Computed values

When RbK2InAs2 (Cmce) is calculated with r²SCAN+rVV10, the mass density is 3.72 g/cm^3, the signed distance to the hull of all other phases (positive above) is 26 meV/atom and the cohesive energy is 2.49 eV/atom. We ran DFT (PBEsol) on AcNiGe3 (I4mm, no. 107) and found that its mass density is 8.71 g/cm^3, its signed distance to the hull of all other phases (positive above) is -56 meV/atom and its electronic density of states at the Fermi level N(EF) is 0.23 per eV per atom. We ran r2SCAN meta-GGA on Mg2BeB3CN (P3m1, no. 156) and found that its mass density is 2.92 g/cm^3, its signed distance to the hull of all other phases (positive above) is 142 meV/atom, its cohesive energy is 5.15 eV/atom and its electronic density of states at the Fermi level N(EF) is 0.10 per eV per atom. We ran r2SCAN meta-GGA on SnV6O8F6 (C2/m) and found that its mass density is 4.11 g/cm^3, its signed distance to the hull of all other phases (positive above) is 58 meV/atom and its cohesive energy is 5.58 eV/atom. We ran r2SCAN meta-GGA on BaMg3GeN4 (Cm, no. 8) and found that its mass density is 4.58 g/cm^3, its signed distance to the hull of all other phases (positive above) is 17 meV/atom and its cohesive energy is 4.16 eV/atom. We ran r2SCAN meta-GGA on ZnSb2O4 (P42/mbc) and found that its mass density is 5.68 g/cm^3, its signed distance to the hull of all other phases (positive above) is -8 meV/atom and its cohesive energy is 4.04 eV/atom. When SbSe (P-3m1, no. 164) is calculated with vdW-DF-cx, the mass density is 6.13 g/cm^3, the signed distance to the hull of all other phases (positive above) is 3 meV/atom and the electronic density of states at the Fermi level N(EF) is 0.04 per eV per atom. When Zr2CN (I41/amd, no. 141) is calculated with r2SCAN meta-GGA, the mass density is 6.89 g/cm^3, the signed distance to the hull of all other phases (positive above) is -11 meV/atom, the cohesive energy is 7.48 eV/atom and the electronic density of states at the Fermi level N(EF) is 0.22 per eV per atom. We ran r²SCAN+U on beta-NiB4O7 and found that its mass density is 3.97 g/cm^3 and its signed distance to the hull of all other phases (positive above) is 5 meV/atom. We ran r2SCAN meta-GGA on LaRu2Si2 (I4/mmm) and found that its mass density is 7.38 g/cm^3, its signed distance to the hull of all other phases (positive above) is -106 meV/atom, its cohesive energy is 6.12 eV/atom and its electronic density of states at the Fermi level N(EF) is 0.37 per eV per atom. When Hf6CN3 (Pm, no. 6) is calculated with r2SCAN meta-GGA, the mass density is 13.27 g/cm^3, the signed distance to the hull of all other phases (positive above) is 2 meV/atom, the cohesive energy is 7.46 eV/atom and the electronic density of states at the Fermi level N(EF) is 0.38 per eV per atom. When SmAl2C2 (P63/mmc) is calculated with r2SCAN meta-GGA, the mass density is 5.67 g/cm^3, the signed distance to the hull of all other phases (positive above) is -9 meV/atom and the electronic density of states at the Fermi level N(EF) is 0.16 per eV per atom. We ran r2SCAN meta-GGA on MnFeS2 (P-3m1, no. 164) and found that its mass density is 4.54 g/cm^3, its signed distance to the hull of all other phases (positive above) is 81 meV/atom, its cohesive energy is 4.20 eV/atom and its electronic density of states at the Fermi level N(EF) is 0.37 per eV per atom. We ran r²SCAN+rVV10 on NF3 (Pa-3) and found that its mass density is 2.16 g/cm^3 and its cohesive energy is 2.43 eV/atom. When CuIrTe2 (P-3m1, no. 164) is calculated with DFT (PBEsol), the mass density is 10.60 g/cm^3, the signed distance to the hull of all other phases (positive above) is 136 meV/atom and the electronic density of states at the Fermi level N(EF) is 0.22 per eV per atom. When Cu2CdGeTe2S2 (C2, no. 5) is calculated with r2SCAN meta-GGA, the mass density is 5.50 g/cm^3, the signed distance to the hull of all other phases (positive above) is 42 meV/atom and the cohesive energy is 3.24 eV/atom. We ran r2SCAN meta-GGA on Li2LaY2Ga (P4/mmm) and found that its mass density is 4.28 g/cm^3, its signed distance to the hull of all other phases (positive above) is 109 meV/atom, its cohesive energy is 3.19 eV/atom and its electronic density of states at the Fermi level N(EF) is 0.74 per eV per atom. We ran r2SCAN meta-GGA on Ti3W2ReSi12 (P6422, no. 181) and found that its mass density is 7.09 g/cm^3, its signed distance to the hull of all other phases (positive above) is 21 meV/atom, its cohesive energy is 5.62 eV/atom and its electronic density of states at the Fermi level N(EF) is 0.45 per eV per atom. When ScRu4Si3 (R-3m) is calculated with r2SCAN meta-GGA, the mass density is 8.43 g/cm^3, the signed distance to the hull of all other phases (positive above) is 13 meV/atom, the cohesive energy is 6.17 eV/atom and the electronic density of states at the Fermi level N(EF) is 0.19 per eV per atom. When YScSe2 (R-3m, no. 166) is calculated with DFT (PBEsol), the mass density is 5.68 g/cm^3, the signed distance to the hull of all other phases (positive above) is 26 meV/atom and the electronic density of states at the Fermi level N(EF) is 0.54 per eV per atom. We ran r²SCAN+D4 on ScSi3Te6 (R3, no. 146) and found that its mass density is 4.97 g/cm^3, its signed distance to the hull of all other phases (positive above) is 77 meV/atom and its electronic density of states at the Fermi level N(EF) is 0.48 per eV per atom. When NaSbSe2 (Fd-3m, no. 227) is calculated with r²SCAN+rVV10, the mass density is 4.97 g/cm^3, the signed distance to the hull of all other phases (positive above) is 27 meV/atom and the cohesive energy is 3.06 eV/atom. Experiment gives NaSbSe2 (β, NaCl type, high-temperature modification, Fm-3m) a density of 4.68 g/cm³ (directly measured, not X-ray density). When Zn3Al (P-6m2, no. 187) is calculated with r2SCAN meta-GGA, the mass density is 6.21 g/cm^3, the cohesive energy is 1.94 eV/atom and the electronic density of states at the Fermi level N(EF) is 0.355 per eV per atom. When CaFe3Ti4O12 (R3, no. 146) is calculated with r²SCAN+U, the mass density is 4.69 g/cm^3 and the signed distance to the hull of all other phases (positive above) is 29 meV/atom. When InSbTe (Pnma) is calculated with rev-vdW-DF2, the mass density is 6.02 g/cm^3 and the signed distance to the hull of all other phases (positive above) is 0 meV/atom. We ran r²SCAN+rVV10 on BNH2 (Pmma, no. 51) and found that its mass density is 1.30 g/cm^3, its signed distance to the hull of all other phases (positive above) is 123 meV/atom and its cohesive energy is 4.53 eV/atom. When BNH2 (tetragonal, P41212) is measured, the density is 1.115 g/cm³ (115 K, calculated from lattice parameters). When Hf4Zr6Co9AuSn2Bi8 (P-4, no. 81) is calculated with r2SCAN meta-GGA, the mass density is 10.86 g/cm^3 and the cohesive energy is 4.75 eV/atom. We ran r²SCAN+rVV10 on Li8(NO3)6(O2) (C2/c, no. 15) and found that its mass density is 2.43 g/cm^3, its signed distance to the hull of all other phases (positive above) is 19 meV/atom and its cohesive energy is 4.01 eV/atom. We ran DFT (PBEsol) on Al2CrN3 (Cmc21, no. 36) and found that its mass density is 3.82 g/cm^3, its signed distance to the hull of all other phases (positive above) is 291 meV/atom and its electronic density of states at the Fermi level N(EF) is 0.44 per eV per atom. When Pb2P2Se6 (R-3) is calculated with r2SCAN meta-GGA, the mass density is 5.38 g/cm^3, the signed distance to the hull of all other phases (positive above) is 31 meV/atom and the cohesive energy is 3.14 eV/atom. Measurements on Pb2P2Se6 (monoclinic, P21/c) find a density of 6.1 g/cm³ (X-ray). We ran r2SCAN meta-GGA on Bi2Sb2C3H6Te5Cl2 (P1) and found that its mass density is 4.97 g/cm^3, its signed distance to the hull of all other phases (positive above) is 23 meV/atom and its cohesive energy is 3.33 eV/atom. We ran r²SCAN+U on TiTaO4 (F222, no. 22) and found that its mass density is 6.43 g/cm^3, its signed distance to the hull of all other phases (positive above) is 58 meV/atom and its electronic density of states at the Fermi level N(EF) is 0.10 per eV per atom.